Simulation summary

| crystal | symmetry | system | functional | remark | result |
|---|---|---|---|---|---|
| Ta$_{2}$Y$_{3}$N$_{5}$O$_{2}$ | I4/mmm | at 15 GPa | rMS-RPBEl | - | electron band mass 0.12 mₑ |
| Ac2Y4O8IBr | I4/mmm | on the lattice of Ac2La4O8IBr | DFT (PBEsol) | - | electron band mass 0.36 mₑ |
| CaZnCdSeO6 | R3 | - | LMBJ | - | orientationally averaged effective hole mass (harmonic average) 5.321 mₑ |
| YCrRh6 | P4/mmm | - | DFT (r2SCAN) | - | DOS within ~0.2 eV of E$_{F}$ 0.809 states/eV per atom |
| C$_{4}$H$_{9}$PO$_{4}$S | Pc | +2% uniaxial strain along [001] | HSE06+D3(BJ) | doubtful | electron band mass 3.17 mₑ |
| NiRhCo$_{6}$ | Pmm2 | - | MACE-MPA-0 (machine-learned potential) | - | bulk elastic modulus 206 GPa |
| C$_{3}$H$_{7}$NO$_{2}$ | P$\bar{1}$ | at 2 GPa | mTASK | - | theoretical band-gap energy 7.87 eV |
| BiYSr$_{2}$O$_{2}$Te$_{3}$ | Cm | +1.2% biaxial strain in the (001) plane | DFT (r2SCAN) | - | atomic volume 28.6 Å³/atom |
| Pt$_{6}$Ti$_{2}$B | Fm$\bar{3}$m | - | GAM | - | atomic volume 14.9 Å³/atom |
| Bi$_{2}$Cd$_{6}$Ti$_{15}$As | Fmmm | - | hybrid DFT (HSE06) | - | theoretical band-gap energy 0.00 eV |
| Cs2SiAsP | Ima2 | - | DFT (r2SCAN) | - | atomic volume 34.9 Å³/atom |
| PbCoRh$_{2}$ | I4/mmm | - | DFT (LDA) | - | DOS within ~0.2 eV of E$_{F}$ 1.100 states/eV per atom; Fermi-surface average of v$_{F}$ 2.516 10⁵ m/s; DOS spin polarization near E$_{F}$ -47.70 %; shear modulus (VRH average) 63.64 GPa; E$_{Hill}$ 173.5 GPa; elastic constant C$_{11}$ 249.6 GPa |
| FeBaTeO$_{6}$ | P312 | - | DFT (r2SCAN) | - | unit-cell edge length a 5.094 angstrom; c-axis length 5.796 angstrom; volumetric mass density 5.312 g/cc; average nearest-neighbor distance 1.984 angstrom |
| CdCu$_{4}$Zr | F$\bar{4}$3m | - | HSE12 | without LO-TO splitting | highest Γ-point phonon frequency 298 cm⁻¹ |
| InNb$_{2}$O$_{6}$ | C2/m | at 16 GPa | OFR2 | - | DOS within ~0.2 eV of E$_{F}$ 0.590 states/eV per atom |
| Ga$_{2}$CuIr$_{2}$FeTi$_{2}$ | P$\bar{4}$m2 | -1.5% biaxial strain in the (001) plane, other dimensions held | PBEsol+DMFT | - | largest long-lived d-shell local moment in the paramagnetic state 0.842 Bohr magnetons; largest instantaneous d-shell magnetic moment 1.851 Bohr magnetons; QP mass enhancement 1.729 |
| FeBa$_{4}$ | Pm$\bar{3}$m | - | DFT (LDA) | - | net magnetic moment μ 0.37 μB per atom |
| trirutile Ta$_{2}$ZnO$_{6}$ | - | - | DFT (r2SCAN) | - | orientationally averaged effective hole mass (harmonic average) 1.881 mₑ; median optical transition energy 7.209 eV |
| CuK$_{4}$RbAs$_{2}$ | R$\bar{3}$m | - | DFT (PBEsol) | - | theoretical minimum vertical band gap 0.955 eV |
| CrSbBi | C2/m | on the lattice of MoSbBi | PBEsol+DMFT | - | largest long-lived d-shell local moment in the paramagnetic state 0.992 Bohr magnetons; largest instantaneous d-shell magnetic moment 2.323 Bohr magnetons; QP mass enhancement 1.710 |
| SnCd$_{2}$GeAs$_{4}$ | Fmm2 | - | vdW-DF-cx | - | DOS within ~0.4 eV of E$_{F}$ 0.167 states/eV per atom |
| Zr$_{4}$BN$_{3}$ | Pm$\bar{3}$m | at 4 GPa | DFT (PBEsol) | - | DOS within ~0.2 eV of E$_{F}$ 0.309 states/eV per atom |
| KCsTeF$_{6}$ | P312 | - | HSE06+BSE | - | binding energy E$_{b}$ of the lowest-energy direct exciton 2.188 eV; optical gap (lowest bright exciton) 3.224 eV; onset energy of strong light absorption (abs. coeff. 10/μm) 3.160 eV; R(589 nm) 5.449 %; optical constant n at 589 nm 1.609 |
| MoRaF$_{6}$ | R$\bar{3}$m | +1% biaxial strain in the (11-20) plane | r2SCANh | - | net magnetic moment μ 0.25 μB per atom |
| GaIn$_{3}$P$_{2}$As$_{2}$ | C2 | - | hybrid DFT (HSE06) | doubtful: the cell may not be fully relaxed | volumetric mass density 5.037 g/cc; average nearest-neighbor distance 2.504 angstrom; unit-cell edge length a 11.80 angstrom; b 11.84 angstrom; c-axis length 8.347 angstrom |
| Pd3TeSSe4 | P3m1 | biaxially strained by +1.5% in the (0001) plane, cell otherwise fixed | r2SCAN-L | - | DOS within ~0.2 eV of E$_{F}$ 0.440 states/eV per atom |
| Na2IrF6 | P-31m | +1% biaxial strain in the (0001) plane, other dimensions held | hybrid DFT (HSE06) | - | maximum local spin moment 0.634 Bohr magnetons; strain energy 0.767 meV/atom; average in-plane stress (tensile positive) 0.878 GPa |
| CsCl-type AlRh | - | -0.75% biaxial strain in the (001) plane | DFT (PBEsol) | - | DOS within ~0.2 eV of E$_{F}$ 0.315 states/eV per atom; Fermi-surface average of v$_{F}$ 5.223 10⁵ m/s; strain energy 1.638 meV/atom; average in-plane stress (tensile positive) -2.407 GPa |
| PbP | R$\bar{3}$m | - | r2SCAN+D3(BJ) | - | atomic volume 28.6 Å³/atom |
| NaCs$_{2}$NF$_{6}$ | Fm$\bar{3}$m | - | DFT (r2SCAN) | - | atomic volume 15.7 Å³/atom |
| TlAl$_{5}$Zr$_{12}$N$_{6}$ | P$\bar{6}$2m | - | PET-OMat-S (machine-learned potential) | - | bulk elastic modulus 128 GPa |
| Ca2Ir4InGe3 | P-4m2 | -3.6% uniaxial strain along [001], other dimensions held | DFT (PBEsol) | doubtful | DOS within ~0.2 eV of E$_{F}$ 0.432 states/eV per atom |